Computed values

| Formula | Symmetry | Functional | Enthalpy of formation [eV/atom] |
|---|---|---|---|
| Y2Sc6Sb7As | Imm2 | r²SCAN | -1.23 |
| Rh3In2S2 | R-3m | PBEsol | -0.56 |
| MgYAl4 | P-3m1 | PET-OMat-S (machine-learned potential) | -0.29 |
| MgZnSe2 | I-42d | PBEsol | -0.93 |